{"formula": "Pt(111) surface under thermal ALD of Pt with Pt(CH3)2(CO)2, CH3CH2I and H2 supplied in turn", "case": "doses: 10 Pa for 2 s then 100 Pa for 10 s then 100 Pa for 10 s, with 5 s purges", "xc": "a mean-field microkinetic model on RPBE//rev-vdW-DF2 (worse than guessing on published processes)", "remark": "this model missed its lab check; the model has no sink for the precursor's carbon, so any that stays limits growth; unlimited, CVD-like growth from an endless supply of gas, with solid C favoured", "net Pt growth per cycle (300 °C) [atoms/nm²]": 100, "net Pt growth per cycle (400 °C) [atoms/nm²]": 1100}
{"formula": "low-cristobalite SiO2(101) with 4.9 NH2 per square nanometre", "case": "etch step (*O)3Si(NH2) + HCl(g) → (*O)2SiCl(NH2) + *OH (HCl breaking the Si-O back bond), 1.63 nm² cell", "xc": "RPBE//r²SCAN+rVV10", "remark": "r2SCAN+rVV10 missed its lab check on barriers; a higher saddle may lie on the way; a proton is already shared or passed in the adsorbed state; the surface is metastable, as it has a lower form", "activation barrier (from the adsorbed state) [eV]": 1.92}
{"formula": "the first intermediate in the aqueous cleavage of the Si-N bond of Si(OSiH3)2(NH2)-NHSiH3 (a cluster model of silicon oxynitride) by water (helped by NH3)", "case": "3 further explicit waters, etchant at 1 mol/L, associative path; at this point: adduct", "xc": "B3LYP-D4/C-PCM", "Si-N distance (bond to the leaving group) [Å]": 1.742}
{"formula": "baddeleyite (zirconium oxide)", "case": "Sc–vacancy complex (ScZr–VO), charge -1, on the O site with 4 Zr at 2.15 to 2.27 Å, atom: O with 2 Zr at 2.03 to 2.12 Å and 1 Sc at 2.05 Å, 2.0 Å from the defect", "xc": "r²SCAN ΔSCF", "remark": "such values missed their lab check", "core-level O 1s binding-energy shift (relative to the same site in the perfect crystal) [eV]": -0.46, "core-level O 1s binding-energy shift (relative to the mean over O's sites in the perfect crystal) [eV]": -0.68, "initial-state part of the O 1s shift (relative to the same site in the perfect crystal) [eV]": -0.42, "final-state (screening) part of the O 1s shift (relative to the same site in the perfect crystal) [eV]": -0.04}
{"formula": "reaction 5 ZrCp2Cl2(g) + Si2Cl6(g) → ZrSi2(s) + 4 ZrCl4(g) + 25 C2H2(g)", "xc": "RPBE//rev-vdW-DF2", "remark": "this method missed its lab check, putting depositions too far uphill", "electronic reaction energy [eV]": 52.14, "reaction free energy with each gas at 1 bar (200 °C) [eV]": 30.59, "reaction free energy with each gas at 1 bar (300 °C) [eV]": 26.63, "reaction free energy with each gas at 1 bar (400 °C) [eV]": 22.64}
{"formula": "antipolar orthorhombic (Pbca) Hf0.5Zr0.5O2 with Lu on 6.25% of the cation sites and compensating vacancies on 1.56% of the O sites", "case": "clamped to the polar phase's (001) plane at -2% biaxial strain, in its own lowest orientation, one quasi-random Hf15Zr15Lu2O63 cell", "xc": "LDA", "remark": "not checked against measurements", "energy relative to the polar Pca21 film [meV per formula unit]": -44.3}
{"formula": "the aqueous cleavage of the W-N bond of WO2(OH)-NHWO2OH (a cluster model of the oxidised surface of a nitride of W) by HCl", "case": "3 further explicit waters, etchant at 1 mol/L, its parts already together, a path on which the metal first binds the new group", "xc": "ωB97M-V/C-PCM//B3LYP-D4", "remark": "this method missed its lab check; includes the metal's uptake of water; the metal may hold too few waters; forms with a further bridge, which can be much lower, were left out", "Gibbs energy of the reactant complex relative to the separated reactants (25 °C) [kJ/mol]": -69.3, "Gibbs energy of the first transition state relative to the separated reactants (W-Cl forms, 25 °C) [kJ/mol]": -54.8, "Gibbs energy of the intermediate relative to the separated reactants (with the bond whole and a new group other than water on the metal, 25 °C) [kJ/mol]": -99.7, "Gibbs energy of the second transition state relative to the separated reactants (W-N breaks, 25 °C) [kJ/mol]": -58.9, "Gibbs energy of the product complex relative to the separated reactants (25 °C) [kJ/mol]": -135.3}
{"formula": "adsorbed Mg monomer on ML 1T-SnS2", "xc": "transition-state theory on rev-vdW-DF2 with r²SCAN+rVV10's prefactor", "remark": "the same calculation in r2SCAN+rVV10 missed its lab check on barriers", "rate per path of hopping in the easiest direction (25 °C) [s⁻¹]": 5.3, "rate per path of hopping in the easiest direction (100 °C) [s⁻¹]": 1500, "rate per path of hopping in the easiest direction (250 °C) [s⁻¹]": 900000, "rate per path of hopping in the easiest direction (400 °C) [s⁻¹]": 3.1e+07}
{"formula": "bare Al(111) surface", "case": "surface Al atom (bonded to 7 Al, and to C of the adsorbate; 0.4 Å above the adsorbate-free surface's top heavy atom) beside intact adsorbed hexafluoroacetylacetone (enol), coverage 0.91 per nm²", "xc": "RPBE ΔSCF on r²SCAN+rVV10 geometries", "remark": "its lab check passed, but had no case like this", "core-level Al 2p3/2 binding energy (from the Fermi level, calibrated to one measured line) [eV]": 72.79, "core-level Al 2p3/2 binding-energy shift (relative to the substrate's own line) [eV]": 0.14}
{"formula": "chlorine-covered 2×1 silicon (001) surface", "case": "band of the rock of GeH3 bonded to Ge (2 modes per cell) at the reacting site after the step GeH4(g) + Cl* → GeH3* + HCl(g) (at a surface Ge atom next to Si), 2.4 nm² cell", "xc": "PBEsol", "remark": "not checked against measurements; the product may have lower forms", "infrared intensity (per cell, field normal to the surface) [km/mol]": 0.1}
{"formula": "reaction Mo(CH2CHCH2)Cp(CO)2* + O* → Mo(CH2CHCH2)(CO)2* + cyclo[CH(O)CHCHCHCH]* on Mo(110) precovered with 9.1 O per nm²", "case": "1.75 nm² cell", "xc": "optB88-vdW//rev-vdW-DF2", "remark": "the same calculation in rev-vdW-DF2 missed its lab check on clean surfaces' barriers; the layer rearranges into a higher form than its reference, and a lower one may exist; the clean surface's value is doubtful; the barrier may be too low, as DFT didn't follow the whole path; only an estimate, as no saddle converged; the clean surface's cell may differ in width; it binds differently on the clean surface", "energy of the transition state less that on the clean surface, both relative to the gas [eV]": 2.34}
{"formula": "an In vacancy near the interface of Al2O3 on In-terminated InP(001)", "case": "3.5 Å into the InP from interface 1, the upper cation-terminated (001) face of InP against Al2O3, at a site bonded to 4 P", "xc": "HSE06", "remark": "one site in one model; one charge is only metastable; the defect moves or rebonds away from this site; this method missed its lab check", "transition level above valence band of amorphous Al2O3 (0/-3) [eV]": 3.19, "transition level below conduction band of amorphous Al2O3 (0/-3) [eV]": 2.25}
{"formula": "magnesia", "case": "Sc–vacancy complex (ScMg–VMg), charge +2, spin 3/2, about C2v symmetry, nucleus: O with 6 Mg at 2.09 to 2.13 Å, 5.12 Å from the atom with the most spin, mean of 2 alike", "xc": "DD-PBE0 on HSE06 geometries", "isotropic ¹⁷O hyperfine coupling a [MHz]": -0.74, "axial ¹⁷O hyperfine coupling b (A∥ = a + 2b) [MHz]": -1.51, "quadrupole coupling eQVzz/h of ¹⁷O [MHz]": -0.72, "net spin on the atom (in its Voronoi cell) [electrons]": 0.024}
{"formula": "bare anatase TiO2(101)", "case": "ordered monolayer of the thiol C6H5F9S (R-SH → RS* + H*, R = 1H,1H,2H,2H-perfluorohexyl, H* on a surface anion), 2.58 molecules per nm², 1 per cell", "xc": "r²SCAN+rVV10 on rev-vdW-DF2 geometries", "remark": "not checked against measurements; protons moved, so the layer isn't quite the equation's product", "reaction energy per molecule (from the uncoated surface and the gas, negative if favourable) [eV]": -1.42}
{"formula": "the reaction SiFI* → SiF* + I* on Si/Ti-terminated Ti5Si3(0001)", "xc": "rev-vdW-DF2", "remark": "not checked against measurements; the program warned about an electronic state", "reaction energy (each species adsorbed separately) [eV]": -0.90}
{"formula": "N vacancy in the near-interface region of SiO2 on polar-face Al0.25Ga0.75N", "case": "3.9 Å into the Al0.25Ga0.75N from interface 1, the metal face, (0001), of Al0.25Ga0.75N against SiO2, at a site bonded to 2 Al + 2 Ga", "xc": "TASK", "remark": "one site in one model; a metastable level in HSE06; includes a wider rearrangement of the stack; not converged with the cell's size; an unsure charge correction; the same calculation in HSE06 missed its lab check", "transition level above valence band of Al0.25Ga0.75N (+3/+2) [eV]": 0.16}
{"formula": "Mg segregant at the Al-terminated Ir(111)/α-Al2O3(0001) coincidence interface", "case": "substituting on the most compressed Ir site, one solute atom per 0.77 nm², matched at 3:1 surface cells, rotated by 30°, Al2O3 strained by -1.1% and -1.1%", "xc": "r2SCAN", "remark": "not checked against measurements; an idealized interface, with no sites tried inside the Al2O3; the cell's two interfaces act on each other across the thin layer", "segregation energy from a substitutional site in bulk Ir (negative if bound) [eV]": -0.56}
{"formula": "amorphous InGaZnO4 (cooled at 3 K/ps)", "case": "Zn atom (neighbours O at 1.91, 1.96 and 2.11 Å; H at 1.56 Å; nearest metal Ga at 2.88 Å; 1.56 Å from the defect) at an O vacancy holding one H (charge -1; as H on metal; the missing O was bonded to 1 In, 1 Ga and 1 Zn; nearest metals Ga at 1.6 Å, In at 1.9 Å, Zn at 1.9 Å, Ga at 3.2 Å and In at 3.5 Å)", "xc": "LAK on r²SCAN geometries", "remark": "such values missed their lab check; a learned potential made the glass; metals trap two of the electrons, and in HSE06 such forms are almost never as stable as charge +1; includes a lasting rearrangement of the glass; the sign means little, as η is near 1", "quadrupole coupling C_Q of ⁶⁷Zn [MHz]": -30.4, "field-gradient asymmetry η": 0.98}
{"formula": "sinoite (disilicon dinitride oxide)", "case": "B–P complex (BSi–PSi), charge -1, spin 1/2, about C1 symmetry, nucleus: N with 1 B at 1.59 Å, 1 P at 1.68 Å and 1 Si at 1.74 Å, 1.68 Å from the atom with the most spin", "xc": "DD-PBE0 on HSE06 geometries", "remark": "this charge is never the stable one", "isotropic ¹⁴N hyperfine coupling a [MHz]": 82.4, "axial ¹⁴N hyperfine coupling b (A∥ = a + 2b) [MHz]": 5.77, "quadrupole coupling eQVzz/h of ¹⁴N [MHz]": -2.24, "net spin on the atom (in its Voronoi cell) [electrons]": 0.120}
{"formula": "amorphous In-Ga-Zn oxide (In:Ga:Zn = 3:1:1)", "case": "O atom (bonded to 2 In and 1 Zn; 2.99 Å from the defect) at an O vacancy holding two H (charge +2; as one H on metal and a hydroxyl; the missing O was bonded to 3 In and 1 Zn; nearest metals In at 2.1 Å, In at 2.2 Å, Zn at 2.7 Å, In at 2.7 Å and Zn at 2.9 Å)", "xc": "r2SCAN", "remark": "such values missed their lab check; a learned potential made the glass", "quadrupole coupling C_Q of ¹⁷O [MHz]": 4.23, "field-gradient asymmetry η": 0.81}
{"formula": "surface reaction CH3CHCHN(CH3)CH3(a) → N(CH3)2(a) + CH3CHCH(a) on NiSi(010) terminated by both Ni and Si atoms (cell with b < a < c)", "xc": "RPBE//rev-vdW-DF2", "activation barrier from the adsorbed reactant [eV]": 0.76, "energy of the transition state relative to the gas-phase reactant [eV]": 0.34}
{"formula": "clean tantalum (110) surface", "case": "ordered monolayer of the thiol C12H23F3S (R-SH → RS* + ½ H2, R = 12,12,12-trifluorododecyl), 3.26 molecules per nm², 1 per cell", "xc": "rev-vdW-DF2", "remark": "this kind of calculation missed its lab check", "monolayer thickness (from the uncoated surface's top atom to the molecules', not counting H) [Å]": 12.7}
{"formula": "AlHF adsorbed on Al-terminated Ni2Al3(10-11)", "xc": "rev-vdW-DF2", "remark": "this method missed its lab check", "formation energy (against Al(s) and HF(g)) [eV]": -2.20}
{"formula": "tetragonal dititanium nitride", "sg": "P4_2/mnm", "case": "migration of the P interstitial, at rest P takes a site of N and pushes that atom out, at the highest saddle for diffusion in three dimensions, P next to 6 Ti and 1 N, host N displaced off the lattice sites", "xc": "r2SCAN", "remark": "rough, from a coarse k-mesh", "relaxation volume [Å³]": 19.6}